First-principles data

DFT-PBEsol predicts that Zr at the Mo/TaN coincidence phase boundary, (110) plane of Mo against the Ta-terminated (0001) plane of WC-type TaN (one solute atom per 1.05 nm², matched at 15:14 surface cells, rotated by 0.4°, TaN strained by 1.4% and -0.7%) (remark: the same calculation in r2SCAN missed its lab check; an idealized interface, with no sites tried inside the TaN) has a Rice-Wang strengthening energy per solute atom (positive = strengthening, negative = embrittling), solute remaining on the TaN surface of 0.27 eV.

optB88-vdW//rev-vdW-DF2 predicts that the surface reaction CHCHCH_ads → C2H2_ads + CH_ads at the Co/Si-terminated (110) surface of CoSi2 (remark: not checked against measurements) has a reaction energy for separately adsorbed reactants and products of 0.81 eV.

DFT-r2SCAN gives Ag diffusion along the Σ3 (112)[1-10] symmetric tilt grain boundary in bcc Mo (remark: this method missed its lab check) an activation energy for diffusion along [1-10] (including any defect formation energy) of 3.92 eV, an activation energy for diffusion along [11-1] (including any defect formation energy) of 3.75 eV, a minimum activation energy over directions, referenced to bulk diffusion of -0.21 eV and a Qgb,min − Q_bulk + E_seg of -0.60 eV.

DD-PBE0 on HSE06 geometries predicts that an O substitutional on P next to an O substitutional on P in zinc-blende InP (F-43m) (charge +1, spin 1/2, about Cs symmetry, nucleus: P with 4 In at 2.56 to 2.63 Å, 4.46 Å from the atom with the most spin, mean of 2 alike) (remark: this charge is never the stable one) has a site spin magnetisation (Voronoi-cell integration) of 0.019 electrons.